Computed values

- Rh3NiB2(100) (C2/m, #12), 5.5 Å film: PBEsol electron work function 4.8 eV
- SrRhZnIn(11-20) (R3m, #160), 8.8 Å film: PBEsol electron work function 3.5 eV
- Mg2Rh(010) (Cmcm, #63), 13.6 Å film: WC electron work function 3.3 eV
- SrPd4Bi2, (001) film, about 11 Å thick (on the ordered crystal's own axes), with Sb for the outermost Bi: HSE03 electron work function 4.0 eV
- ZrWCoSi2(100) (I-4m2, #119), 5.6 Å film: BLYP electron work function 3.8 eV
- NbWS2Te2 (Cm, #8), 2D sheet, 2 layers: r2SCAN+D3(BJ)-ATM (remark: doubtful) electron work function 5.1 eV
- Ca3FeN3 (Cmcm), (001) surface, 12.4 Å film: PBEsol electron work function 2.9 eV
- Zr2CoNiSb2(110) (I-42d, #122), 6.4 Å film: BEEF-vdW electron work function 4.2 eV
- MoPt(101) (P4/mmm, #123), 4.5 Å film: PBEsol electron work function 5.1 eV
- ZrMoSe4, Bi_Se (next to 2 Mo and 1 Zr) in a sheet, 1 in 24: LDA (remark: doubtful: a missing or small moment may come from starting with too little spin, or none) electron work function 5.9 eV
- Pt6Ni5P(010) (Immm, #71), 10.4 Å film: BEEF-vdW electron work function 5.5 eV
- ZrCuGe (P4/nmm), (001) surface, 13.3 Å film: r2SCAN electron work function 3.0 eV